Calculated properties

LiAg3Ta4O12 (R3) / r2SCAN / shear modulus of elasticity 60 GPa / modulus of elasticity 159 GPa
NaGeP (P63mc, hexagonal) / r2SCAN / mass density 3.25 g cm⁻³ / E_compound − E_competing phases -11 meV atom⁻¹ / cohesive energy Ec 3.15 eV per atom
ReW5KAsTe7 (P1, triclinic) / r2SCAN / cell volume per atom 25.9 A^3/atom
SnMg2Se4 (Cmmm, orthorhombic), silver interstitial (Ag(i)) / r2SCAN+rVV10 / Ag-induced change in net cell magnetic moment (one atom added) 0.00 μB
Zn8Sb15IF64 (Cm, monoclinic) / HSE06 / calculated band gap in the presence of spin-orbit coupling 3.77 eV
TiTl2O5 (Pnma, orthorhombic), gap: HSE06, wavelength: 589, thickness: 500 / r2SCAN with independent particles and HSE06's gap / polarization anisotropy of the absorption onset 0.52 eV / abs. coeff. (589 nm) 0.08 per μm / maximum theoretical power conversion efficiency (PCE) of a solar absorber layer 500 nm thick 13.3 % / high-frequency dielectric constant ε∞ in the independent-particle approximation 5.67
CsYSc4Zr2N8 (R-3m) / PBEsol / ΔHf -1.74 eV per atom
Sn2ZrScBa2 (P-4m2, tetragonal) / r2SCAN+rVV10 / area-averaged γ of the equilibrium crystal shape (ECS) 0.61 J m⁻² / relative area of the most exposed facet family in the Wulff construction 51 % / ECS flatness 2.34 / Wulff shape elongation 1 / degree of sphericity of the equilibrium crystal habit 0.81 / 5 nm particle formation energy -0.432 eV per atom